* BaCuCrAs2 (space group I-4m2), spins up-up-down: HSE06 (remark: doubtful) magnetic energy difference ΔE vs. the FM-start calculation 319.3 meV per Cr atom